First-principles data

rev-vdW-DF2 run on CH₃CH(CH₃)OH* → CH₃CH(CH₂)OH* + H*, Ir(111), 2.5 Me-amd nm⁻² precoverage, 1.61 nm² cell, Me-amd: N,N'-dimethylacetamidinate finished: C-H distance in the transition state (breaking bond) = 1.48 Å, magnitude of the transition state's imaginary frequency (rigid slab) = 913 cm-1, net Bader charge on the adsorbate in the transition state = -0.08 e, zero-point correction to the forward barrier = -0.16 eV